DFT results

| compound | symmetry | system | theory | remark | result |
|---|---|---|---|---|---|
| CaIrIn5(001) surface | P4/mmm | slab: large | DFT (r2SCAN) | - | r²SCAN ΔE_ads(C) 3.36 eV; energy of adsorption of CH3 (r²SCAN meta-GGA) 0.83 eV; r2SCAN adsorption energy of C relative to that of CH3 2.53 eV |
| Pt4Cu7 | P-1 | - | DFT (r2SCAN) | - | r²SCAN ΔE_ads(C) 2.631 eV; energy of adsorption of CH3 (r²SCAN meta-GGA) 0.42 eV; r2SCAN adsorption energy of C relative to that of CH3 2.21 eV |
| Heusler LiRhGa2(111) surface | - | - | DFT (r2SCAN) | - | r²SCAN ΔE_ads(C) 3.70 eV; energy of adsorption of CH3 (r²SCAN meta-GGA) 0.48 eV; r2SCAN adsorption energy of C relative to that of CH3 3.22 eV |
| Co4Ga3Ge | R-3m | (2-1-10) surface, slab: large | DFT (r2SCAN) | - | r²SCAN ΔE_ads(C) 3.114 eV |
| Mn3Co4Al(110) surface | Im-3m | slab: large | DFT (r2SCAN) | - | r²SCAN ΔE_ads(C) 1.39 eV; r²SCAN ΔE_ads(O) -1.11 eV; carbon adsorption energy minus oxygen adsorption energy with the r2SCAN meta-GGA functional 2.50 eV |
| half-Heusler MnCoSb(110) surface | F-43m | slab: large | DFT (r2SCAN) | - | r²SCAN ΔE_ads(C) 2.624 eV |
| NbMo(110) surface | Pm-3m | slab: large | DFT (r2SCAN) | - | r²SCAN ΔE_ads(C) 0.76 eV; r²SCAN ΔE_ads(O) -2.19 eV; carbon adsorption energy minus oxygen adsorption energy with the r2SCAN meta-GGA functional 2.95 eV |
| YPd5Au2(114) surface | I4/mmm | - | DFT (r2SCAN) | - | r²SCAN ΔE_ads(C) 1.944 eV; energy of adsorption of CH3 (r²SCAN meta-GGA) 0.62 eV; r2SCAN adsorption energy of C relative to that of CH3 1.33 eV |
| Fe7Pt | Im-3m | (110) surface, slab: large | DFT (r2SCAN) | - | r²SCAN ΔE_ads(C) 1.48 eV; r²SCAN ΔE_ads(O) -1.28 eV; carbon adsorption energy minus oxygen adsorption energy with the r2SCAN meta-GGA functional 2.765 eV |
| alpha-Co2SiO4(100) surface | - | slab: large | DFT (r2SCAN) | - | r²SCAN ΔE_ads(C) 4.86 eV; r²SCAN ΔE_ads(O) 1.79 eV; carbon adsorption energy minus oxygen adsorption energy with the r2SCAN meta-GGA functional 3.067 eV |
| MgRh2Ge(110) surface | Fm-3m | - | DFT (r2SCAN) | - | r²SCAN ΔE_ads(C) 2.255 eV; energy of adsorption of CH3 (r²SCAN meta-GGA) 0.61 eV; r2SCAN adsorption energy of C relative to that of CH3 1.65 eV |
| Co4Ga3Pb | R-3m | (0001) surface | DFT (r2SCAN) | - | r²SCAN ΔE_ads(C) 2.064 eV; energy of adsorption of CH3 (r²SCAN meta-GGA) 0.92 eV; r2SCAN adsorption energy of C relative to that of CH3 1.15 eV |
| MgPt3(111) surface | Pm-3m | - | DFT (r2SCAN) | - | r²SCAN ΔE_ads(C) 1.646 eV; energy of adsorption of CH3 (r²SCAN meta-GGA) 0.52 eV; r2SCAN adsorption energy of C relative to that of CH3 1.13 eV |
| CoSn | P6/mmm | (0001) surface, slab: large | DFT (r2SCAN) | - | r²SCAN ΔE_ads(C) 2.14 eV; r²SCAN ΔE_ads(O) -0.30 eV; carbon adsorption energy minus oxygen adsorption energy with the r2SCAN meta-GGA functional 2.448 eV |
| YRh2 | Fd-3m | - | DFT (r2SCAN) | +1.30 eV and +1.26 eV on other faces | r²SCAN ΔE_ads(C) 0.87 eV |
| MnCo6Al5(100) surface | Cmmm | slab: large | DFT (r2SCAN) | - | r²SCAN ΔE_ads(C) 1.832 eV |
| L12 Pt3Cd(111) surface | - | - | DFT (r2SCAN) | - | r²SCAN ΔE_ads(C) 1.53 eV; energy of adsorption of CH3 (r²SCAN meta-GGA) 0.53 eV; r2SCAN adsorption energy of C relative to that of CH3 1.00 eV |
| C15 ZrMo2 | Fd-3m | - | DFT (r2SCAN) | +0.25 eV and +0.71 eV on other faces | r²SCAN ΔE_ads(C) 0.20 eV |
| Sr2Pt7In12(21-31) surface | P-6 | slab: large | DFT (r2SCAN) | - | r²SCAN ΔE_ads(C) 3.665 eV |
| Pt5Cu4(301) surface | I4/mmm | - | DFT (r2SCAN) | - | r²SCAN ΔE_ads(C) 1.914 eV; energy of adsorption of CH3 (r²SCAN meta-GGA) 0.35 eV; r2SCAN adsorption energy of C relative to that of CH3 1.56 eV |
| Co2CuGe2 | Pmma | (010) surface | DFT (r2SCAN) | - | r²SCAN ΔE_ads(C) 2.828 eV; energy of adsorption of CH3 (r²SCAN meta-GGA) 0.34 eV; r2SCAN adsorption energy of C relative to that of CH3 2.49 eV |
| Pd3CdPbS2(0001) surface | R-3m | - | DFT (r2SCAN) | - | r²SCAN ΔE_ads(C) 3.539 eV; energy of adsorption of CH3 (r²SCAN meta-GGA) 1.32 eV; r2SCAN adsorption energy of C relative to that of CH3 2.22 eV |
| Tb3Ni4As4 | Immm | - | DFT (r2SCAN) | - | r²SCAN ΔE_ads(C) 2.655 eV; r2SCAN adsorption energy of C relative to that of CH3 2.40 eV |